Computed values

Task: estimate the ωB97M-V without VV10//ωB97X-D3(BJ) result for gaseous Si(SiH3)2 (name: bis(silyl)silicon) (remark: not checked against measurements).
Answer: static isotropic electronic polarizability α_iso 14.6 Å^3

Task: estimate the ωB97M-V without VV10//ωB97X-D3(BJ) result for gaseous FeCl(CO)2 (name: dicarbonylchloroiron) (remark: not checked against measurements; a ground state's spin is unsure).
Answer: static isotropic electronic polarizability α_iso 11.7 Å^3

Task: estimate the ωB97M-V without VV10//ωB97X-D3(BJ) result for gaseous MoFCl (name: chlorofluoromolybdenum) (remark: not checked against measurements).
Answer: static isotropic electronic polarizability α_iso 8.49 Å^3

Q: What does ωB97M-V without VV10//ωB97X-D3(BJ) give for gaseous GaMe(OtBu) (name: (tert-butoxo)(methyl)gallium) (remark: not checked against measurements)?
A: The static isotropic electronic polarizability α_iso is 15.7 Å^3.

Task: estimate the ωB97M-V without VV10//ωB97X-D3(BJ) result for gaseous Mo(OH)3 (name: trihydroxomolybdenum) (remark: not checked against measurements).
Answer: static isotropic electronic polarizability α_iso 8.04 Å^3

Q: What does ωB97M-V without VV10//ωB97X-D3(BJ) give for gaseous TiOCl2 (name: dichlorooxotitanium) (remark: not checked against measurements)?
A: The static isotropic electronic polarizability α_iso is 9.34 Å^3.

Q: What does ωB97M-V without VV10//ωB97X-D3(BJ) give for gaseous Mn(O2CH)2 (name: bis(formato)manganese) (remark: not checked against measurements)?
A: The static isotropic electronic polarizability α_iso is 8.44 Å^3.

Q: What does ωB97M-V without VV10//ωB97X-D3(BJ) give for gaseous PH2Ph (name: phenylphosphine) (remark: not checked against measurements)?
A: The static isotropic electronic polarizability α_iso is 14.5 Å^3.

Task: estimate the ωB97M-V without VV10//ωB97X-D3(BJ) result for gaseous SbCl2(NHMe) (name: dichloro(methylamido)antimony) (remark: not checked against measurements).
Answer: static isotropic electronic polarizability α_iso 13.4 Å^3

Q: What does ωB97M-V without VV10//ωB97X-D3(BJ) give for gaseous AlH (name: aluminium monohydride) (remark: not checked against measurements)?
A: The static isotropic electronic polarizability α_iso is 6.85 Å^3.

Task: estimate the ωB97M-V without VV10//ωB97X-D3(BJ) result for gaseous NbO2(OH) (name: hydroxodioxoniobium) (remark: not checked against measurements).
Answer: static isotropic electronic polarizability α_iso 6.74 Å^3

Q: What does ωB97M-V without VV10//ωB97X-D3(BJ) give for gaseous Mo(NtBu)Br (name: bromo(tert-butylimido)molybdenum) (remark: not checked against measurements)?
A: The static isotropic electronic polarizability α_iso is 19.6 Å^3.

Task: estimate the ωB97M-V without VV10//ωB97X-D3(BJ) result for gaseous IrF4 (name: iridium tetrafluoride) (remark: not checked against measurements).
Answer: static isotropic electronic polarizability α_iso 6.23 Å^3

Q: What does ωB97M-V without VV10//ωB97X-D3(BJ) give for gaseous Sn(O)Me2 (name: dimethyloxotin) (remark: not checked against measurements)?
A: The static isotropic electronic polarizability α_iso is 10.3 Å^3.

Q: What does ωB97M-V without VV10//ωB97X-D3(BJ) give for gaseous GaMe3(PH3) (name: trimethyl(phosphine)gallium) (remark: not checked against measurements)?
A: The static isotropic electronic polarizability α_iso is 14.9 Å^3.

Q: What does ωB97M-V without VV10//ωB97X-D3(BJ) give for gaseous AlH3(C2H4) (name: (ethylene)trihydridoaluminium) (remark: not checked against measurements)?
A: The static isotropic electronic polarizability α_iso is 8.91 Å^3.

Task: estimate the ωB97M-V without VV10//ωB97X-D3(BJ) result for gaseous W(CO)5(CNMe) (name: pentacarbonyl(methyl isocyanide)tungsten) (remark: not checked against measurements).
Answer: static isotropic electronic polarizability α_iso 25.4 Å^3

Task: estimate the ωB97M-V without VV10//ωB97X-D3(BJ) result for gaseous SiH(OMe)3 (name: trimethoxysilane) (remark: not checked against measurements).
Answer: static isotropic electronic polarizability α_iso 11.0 Å^3

Task: estimate the ωB97M-V without VV10//ωB97X-D3(BJ) result for gaseous C2H5 (name: ethyl radical) (remark: not checked against measurements).
Answer: static isotropic electronic polarizability α_iso 4.24 Å^3

Task: estimate the ωB97M-V without VV10//ωB97X-D3(BJ) result for gaseous Lu(OH)3 (name: trihydroxolutetium) (remark: not checked against measurements).
Answer: static isotropic electronic polarizability α_iso 7.02 Å^3

Task: estimate the ωB97M-V without VV10//ωB97X-D3(BJ) result for gaseous SiH3(dmae) (name: (2-dimethylaminoethoxy)silane) (remark: not checked against measurements).
Answer: static isotropic electronic polarizability α_iso 13.6 Å^3

Task: estimate the ωB97M-V without VV10//ωB97X-D3(BJ) result for gaseous SnH(NH2) (name: amidohydridotin) (remark: not checked against measurements).
Answer: static isotropic electronic polarizability α_iso 8.36 Å^3

Task: estimate the ωB97M-V without VV10//ωB97X-D3(BJ) result for gaseous Mg(O2CH) (name: (formato)magnesium) (remark: not checked against measurements).
Answer: static isotropic electronic polarizability α_iso 9.85 Å^3

Q: What does ωB97M-V without VV10//ωB97X-D3(BJ) give for gaseous As(NH2) (name: amidoarsenic) (remark: not checked against measurements; a ground state's spin is unsure)?
A: The static isotropic electronic polarizability α_iso is 6.43 Å^3.